monoclinic HfO2 in #14, Ba_Hf–Ta_Hf center; HSE (remark: the host may rearrange around Ba_Hf–Ta_Hf(+1)); transition level above valence band (+1/-1): 1.38 eV; transition level below conduction band (+1/-1): 4.30 eV
α-AgI3O8, Cl_O defect, 4c (0.08, 0.25, 0.41); HSE; transition level above valence band (+1/-1): 1.95 eV; transition level below conduction band (+1/-1): 1.78 eV
SnKPS4 in #14, Sb_Sn defect; r2SCAN with HSE06 band edges; transition level above valence band (+1/0): 1.63 eV; transition level below conduction band (+1/0): 0.93 eV; transition level above valence band (0/-1): 1.69 eV; transition level below conduction band (0/-1): 0.87 eV
MgCd2ZnTe4 in I-4, Zn vacancy; HSE (remark: further charges may be stable); transition level above valence band (+2/0): 0.20 eV; transition level below conduction band (+2/0): 1.94 eV; transition level above valence band (0/-2): 0.75 eV; transition level below conduction band (0/-2): 1.39 eV